Computed values

| Compound | Case | Theory | Remark | Thermodynamic threshold energy at 0 K [eV] |
|---|---|---|---|---|
| gas-phase dissociative electron attachment e⁻ + Ru(EtCp)Me → Ru(EtCp)⁻ + CH3 | - | PBE0-D3(BJ)//ωB97X-D3(BJ) | not checked against measurements; a ground state's spin is unsure | 2.42 |
| gas-phase dissociative electron attachment e⁻ + Mo(NtBu)Br2 → MoBr2⁻ + NtBu | - | r2SCAN-D4//ωB97X-D3(BJ) | not checked against measurements | 2.32 |
| gas-phase ion-pair formation e⁻ + InMe(CF3) → In(CF3)⁺ + CH3⁻ + e⁻ | - | PBE0-D3(BJ)//ωB97X-D3(BJ) | not checked against measurements | 8.96 |
| gas-phase dissociative electron attachment e⁻ + PH2(NHMe) → PH(NHMe)⁻ + H | - | ωB97M-V//ωB97X-D3(BJ) | not checked against measurements | 2.55 |
| gas-phase dissociative electron attachment e⁻ + Ti(NMe2)2(OH)2 → Ti(NMe2)2(OH) + OH⁻ | - | PBE0-D3(BJ)//ωB97X-D3(BJ) | not checked against measurements | 3.09 |
| gas-phase DEA reaction SiCl2(OSiH3) + e⁻ → SiCl(OSiH3)⁻ + Cl | - | r2SCAN-D4//ωB97X-D3(BJ) | not checked against measurements | 2.22 |
| the gas-phase dissociative ionization e⁻ + MoCp(CO)2 → Mo(CO)2 + Cp⁺ + 2 e⁻ | - | ωB97M-V//ωB97X-D3(BJ) | not checked against measurements; a ground state's spin is unsure | 12.80 |
| gas-phase dissociative electron attachment e⁻ + SbH2(OMe) → SbH(OMe) + H⁻ | - | r2SCAN-D4//ωB97X-D3(BJ) | not checked against measurements | 1.98 |
| HCHO + H⁺ + 2e⁻ channel in the electron ionization of gas-phase OCH3 | parent molecule: methoxy radical | PBE0-D3(BJ)//ωB97X-D3(BJ) | not checked against measurements | 14.70 |
| fragmentation of gaseous Mo(C6H6) into Mo⁻ and C6H6 upon electron attachment | - | PBE0-D3(BJ)//ωB97X-D3(BJ) | not checked against measurements | 0.59 |
| FeF2⁺ formation from gas-phase FeF3 (e⁻ + FeF3 → FeF2⁺ + F + 2e⁻) | - | B2GP-PLYP-D3(BJ)//ωB97X-D3(BJ) | not checked against measurements | 14.33 |
| gas-phase DEA reaction AsHF2 + e⁻ → AsF2⁻ + H | - | ωB97M-V//ωB97X-D3(BJ) | not checked against measurements | 1.66 |
| gas-phase dissociative electron attachment e⁻ + Si(nPr)Cl3 → Si(nPr)Cl2 + Cl⁻ | - | B2GP-PLYP-D3(BJ)//ωB97X-D3(BJ) | not checked against measurements | 1.22 |
| the gas-phase dissociative electron attachment e⁻ + WO3 → WO2 + O⁻ | - | B2GP-PLYP-D3(BJ)//ωB97X-D3(BJ) | not checked against measurements | 4.97 |
| gas-phase dissociative electron attachment e⁻ + Ni(CO)(CNMe) → Ni(CNMe)⁻ + CO | CNMe: methyl isocyanide | ωB97M-V//ωB97X-D3(BJ) | not checked against measurements; the double hybrid and the other functionals disagree; spin-contaminated | 1.91 |
| gas-phase dissociative electron attachment e⁻ + AlMe2(iBu) → AlMe2⁻ + iBu | - | CCSD(T)//ωB97X-D3(BJ) | not checked against measurements | 2.41 |
| polar dissociation of an isolated TeOF4 molecule to TeOF3⁺ and F⁻ by electron impact | - | B2GP-PLYP-D3(BJ)//ωB97X-D3(BJ) | not checked against measurements; a ground state's spin is unsure | 10.71 |
| capture of a free electron by vapor-phase Ti(SH)2 with dissociation to Ti(SH)⁻ + SH | - | PBE0-D3(BJ)//ωB97X-D3(BJ) | not checked against measurements | 2.78 |
| polar dissociation of an isolated InF(OH) molecule to In(OH)⁺ and F⁻ by electron impact | - | CCSD(T)//ωB97X-D3(BJ) | not checked against measurements | 8.62 |
| the gas-phase ion-pair formation e⁻ + LaCp → La⁺ + Cp⁻ + e⁻ | - | ωB97M-V//ωB97X-D3(BJ) | not checked against measurements; a ground state's spin is unsure; spin-contaminated; an atom's spin-orbit lowering may be too small | 7.80 |
| polar dissociation of an isolated CH2Cl molecule to CHCl⁺ and H⁻ by electron impact | - | r2SCAN-D4//ωB97X-D3(BJ) | not checked against measurements | 12.82 |
| gas-phase dissociative ionization e⁻ + NHiPr → (CH3)2CNH + H⁺ + 2 e⁻ | parent molecule: isopropylaminyl radical | r2SCAN-D4//ωB97X-D3(BJ) | not checked against measurements | 14.72 |
| the gas-phase dissociative electron attachment e⁻ + Sb(SiH3)3 → Sb(SiH3)2 + SiH3⁻ | - | ωB97M-V//ωB97X-D3(BJ) | not checked against measurements | 1.11 |
| the gas-phase dissociative electron attachment e⁻ + MoCl3(NEt2) → MoCl2(NEt2)⁻ + Cl | - | r2SCAN-D4//ωB97X-D3(BJ) | not checked against measurements | 2.45 |
| C2H4⁺ formation from gas-phase CH2FCH2 (e⁻ + CH2FCH2 → C2H4⁺ + F + 2e⁻) | parent molecule: 2-fluoroethyl radical | B2GP-PLYP-D3(BJ)//ωB97X-D3(BJ) | not checked against measurements | 12.26 |
| gas-phase dissociative electron attachment e⁻ + MoCpCl(CO)3 → MoCl(CO)3⁻ + Cp | - | B2GP-PLYP-D3(BJ)//ωB97X-D3(BJ) | not checked against measurements | -0.04 |
| gas-phase ion-pair formation e⁻ + CH2FCH=CH2 → allyl⁺ + F⁻ + e⁻ | parent molecule: 3-fluoropropene, allyl: allyl radical | PBE0-D3(BJ)//ωB97X-D3(BJ) | not checked against measurements | 8.97 |
| polar dissociation of an isolated GaH(OH2) molecule to Ga(OH2)⁺ and H⁻ by electron impact | - | PBE0-D3(BJ)//ωB97X-D3(BJ) | not checked against measurements | 7.33 |
| the gas-phase dissociative electron attachment e⁻ + AlH2(NMe3) → AlH(NMe3) + H⁻ | - | ωB97M-V//ωB97X-D3(BJ) | not checked against measurements | 1.62 |
| gas-phase dissociative electron attachment e⁻ + ZrCpBr2 → ZrCpBr + Br⁻ | - | B2GP-PLYP-D3(BJ)//ωB97X-D3(BJ) | not checked against measurements | 1.31 |
| gas-phase reaction of Bi(OH) with a free electron to produce Bi and the OH⁻ anion | - | CCSD(T)//ωB97X-D3(BJ) | not checked against measurements | 0.89 |
| gas-phase DEA reaction TiH2F2 + e⁻ → TiHF2⁻ + H | - | ωB97M-V//ωB97X-D3(BJ) | not checked against measurements | 1.19 |